PBEsol gives Sc3InAl2N6 (Cm) (+0.75% biaxial strain in the (001) plane) (remark: doubtful) a static permittivity of 40.3.
PET-OMAD-S (machine-learned potential) predicts that Se (Pmma) has a bulk modulus of 56 GPa. In experiments on Se (phase not stated), the bulk modulus is 9.1 GPa (298 K, isothermal).
r2SCAN gives orthorhombic Ge9Sn (Imm2) (remark: doubtful: it includes the strain energy of another functional's geometry) an energy of formation of 0.02 eV/atom.
PBEsol gives Na2SiO3 (Cmc21) (-1% biaxial strain in the (010) plane) a lowest optical phonon at the zone centre (negative if imaginary) of 135.4 cm⁻¹, a mean electronic relative permittivity of 2.458 and a long-wavelength refractive index (mean over directions) of 1.568. When unstrained Na2SiO3 (Cmc21) is measured, the refractive index is 1.52 (at 589 nm).
PBE gives orthorhombic germanium difluoride (P212121) (+4.5% uniaxial strain along [001]) a computed smallest direct gap of 4.385 eV.
PET-OMAD-S (machine-learned potential) gives rhombohedral Al2Cu4Pt (R3m) an energy of formation of -0.06 eV/atom.
GLLB-SC predicts that Sr2HfTiO6 (P4/mmm) (-0.5% uniaxial strain along [100]) (remark: doubtful) has a hole mass (harmonic mean over directions) of 1.507 m_e.
PBE gives Ca5Fe2Ge2 (Pbam) a largest spin moment on one atom of 2.250 μB.
LDA gives rhombohedral N2PbTi (R-3m) (at 2 GPa) a density of states within about 0.2 eV of the Fermi level of 0.133 states/eV per atom.
PBE gives orthorhombic Al8BaSr (Cmmm) (remark: without LO-TO splitting) a top optical phonon of 350 cm-1.
PET-OMat-S (machine-learned potential) predicts that PdPtGeSi (Pm) (remark: without LO-TO splitting) has a top optical phonon of 363 cm-1.
HSE06@PBE gives a two-dimensional structure of zirconium disulfide (-1.5% biaxial strain in its plane) a computed smallest direct gap of 2.329 eV.